With r²SCAN, we obtain for Zr3PbO8 (P-43m) an electron effective mass m* of 1.06 m₀.
With r²SCAN, we obtain for HgAsP (R3m, #160) (remark: doubtful) an electron effective mass m* of 0.25 m₀.
Calculations on Y2AsPSe8 (C2, #5) with rVV10 yield an electron effective mass m* of 0.70 m₀.
With GGA-PBEsol, we obtain for Mg4Ra2Se5S (C2, #5) an electron effective mass m* of 0.39 m₀.
Calculations on ZnInScSe3 (Cmcm, #63) with r²SCAN (remark: doubtful) yield an electron effective mass m* of 0.79 m₀.
With r²SCAN, we obtain for MgHfO3 (R32) an electron effective mass m* of 1.17 m₀.
Calculations on Ca4NAsTe (Cmcm, #63) with SOGGA11 yield an electron effective mass m* of 0.32 m₀.
Calculations on Al2Ga2P3Sb (R3m, #160) with r²SCAN (remark: doubtful: the gap is so narrow that the bands may be inverted) yield an electron effective mass m* of 0.13 m₀.
With r2SCAN+D3(BJ), we obtain for Al2Ge4O11 (P-1, #2) an electron effective mass m* of 0.44 m₀.
Calculations on SnNi2O4 (Fd-3m, #227) with HSE (remark: not the ground state) yield an electron effective mass m* of 0.31 m₀.
Calculations on Al3GaIn4P8 (P-4m2, #115) with r²SCAN (remark: doubtful) yield an electron effective mass m* of 0.36 m₀.
Calculations on Ba2SbNbO6 (C2/m, #12) with GGA-PBEsol yield an electron effective mass m* of 0.45 m₀.
Calculations on PbRhTiLi (F-43m, #216) with LDA (VWN) yield an electron effective mass m* of 0.99 m₀.
With r²SCAN, we obtain for CdSrCs2Cl6 (Fm-3m, #225) an electron effective mass m* of 0.43 m₀.
Calculations on ZrHf2Pb3O9 (P3m1, #156) with GGA-PBEsol yield an electron effective mass m* of 0.35 m₀.
Calculations on KNa2YCl6 (R3) with LDA (remark: doubtful) yield an electron effective mass m* of 4.16 m₀.
With mTASK, we obtain for K4RbCsTe2H2 (I4/mmm, #139) an electron effective mass m* of 0.49 m₀.
With LDA, we obtain for ZnHgCd4S6 (P3m1, #156) an electron effective mass m* of 0.10 m₀.
Calculations on KCuAgBiCl6 (R3) with vdW-DF-cx (remark: doubtful: it relaxed to a cell whose proportions differ from the given one's by over 8%) yield an electron effective mass m* of 0.89 m₀.
With BEEF-vdW, we obtain for Na2BaO2 (P-3m1) an electron effective mass m* of 0.38 m₀.
Calculations on Zn4CdS5 (R3m, #160) with LDA yield an electron effective mass m* of 0.15 m₀.
With r²SCAN, we obtain for TiCu2F6 (P-31m, #162) (remark: doubtful) an electron effective mass m* of 4.02 m₀.
With HISS, we obtain for VTaSr3O8 (R3m, #160) an electron effective mass m* of 4.13 m₀.
Calculations on CdIn4P4S (R3m) with r²SCAN yield an electron effective mass m* of 0.08 m₀.
Calculations on Al5P3As2 (Imm2, #44) with LDA (remark: doubtful) yield an electron effective mass m* of 0.33 m₀.
With r²SCAN, we obtain for Rb3TaSe2Po2 (Fmm2) an electron effective mass m* of 0.96 m₀.
Calculations on In3CuP2Te2 (P-4m2, #115) with TASK yield an electron effective mass m* of 0.08 m₀.
With SG4, we obtain for RbNaSn2Cl6 (R3) an electron effective mass m* of 0.96 m₀.
Calculations on CaB2Te4 (Cccm, #66) with HSE yield an electron effective mass m* of 0.36 m₀.
With LDA, we obtain for Cd3MgSeSTe2 (Pm, #6) an electron effective mass m* of 0.09 m₀.
With GGA-PBEsol, we obtain for RbCN (Pmmn, #59) an electron effective mass m* of 1.17 m₀.
With GGA-PBEsol, we obtain for Li2SiF6 (P-31m, #162) an electron effective mass m* of 0.70 m₀.